## LiGeBiTe3 [P3m1, no. 156]
GGA-PBEsol results
remark: doubtful
me*: 0.22 m0

## KHBr2 [I4/mcm], +4.5% shear strain between [001] and [100]
HSE results
me*: 0.35 m0

## C8O4S2 [Pnnm]
HLE17 results
remark: doubtful
me*: 3.86 m0

## Sr3Al3Ge2NbO14 [P321, no. 150]
r²SCAN results
remark: doubtful
me*: 2.11 m0

## C22H10Cl4N2 [P-1, no. 2], P = 3 GPa
BEEF-vdW results
me*: 1.75 m0

## SrHgGeSe4 [Ama2, no. 40], P = 1 GPa
HLE16 results
me*: 0.63 m0

## ScBiIn2O6 [P-6m2], on the lattice of YBiIn2O6
r²SCAN results
me*: 0.50 m0

## Mg4ZnS5 [R3m], -1.5% uniaxial strain along [11-20]
AK13 results
me*: 0.45 m0

## MgZrIrIn [F-43m, no. 216]
r2SCAN+rVV10 results
me*: 1.07 m0

## C2N2S3 [Pnma, no. 62], P = 2 GPa
HSE12s results
me*: 0.78 m0

## C6Cl4S4 [P2_1/c, no. 14], uniaxial strain ∥ [001]: +2.4%, transverse dimensions constant
r2SCAN+D3(BJ) results
me*: 1.43 m0

## Sr2LaNbO6 [C2/m]
GGA-PBEsol results
remark: doubtful
me*: 0.87 m0

## AgSc4AlSe8 [P-42m, no. 111], under uniaxial strain of +1.2% in the [100] direction
GGA-PBEsol results
remark: doubtful
me*: 2.21 m0

## C4H4I2ZnN2 [Imma, no. 74], P = 1.5 GPa
optB88-vdW results
me*: 1.25 m0

## Be3ZnS2Te2 [P3m1, no. 156]
GGA-PBEsol results
remark: doubtful
me*: 0.30 m0

## InAl5As3P3 [P3m1, no. 156], under uniaxial strain of -1.5% in the [11-20] direction
HSE results
me*: 0.33 m0